Calculated properties

* pair of neutral Ar and Cs atoms in vacuum, lowest electronic state found, the interaction energy over the bare nuclei's repulsion: scalar-relativistic r²SCAN (remark: not checked against measurements) screening function (3.25 Å apart) 2.85e-05, screening function (3.5 Å apart) 1.44e-05, screening function (3.75 Å apart) 8.24e-06